Simulation summary

Formula & Case & Method & Remark & log₁₀ of the reaction probability per gas-surface collision at 300 °C, without blocking by the layer \\
\hline
the reaction H2O* → OH* + H* on Ru(10-15) precovered with 2.4 Me-amd per nm² & 1.69 nm² cell, Me-amd: N,N'-dimethylacetamidinate & harmonic transition-state theory on r2SCAN+rVV10//rev-vdW-DF2 & the same calculation in rev-vdW-DF2 missed its lab check on clean surfaces' barriers; any barrier to entering the layer is left out & -1.2 \\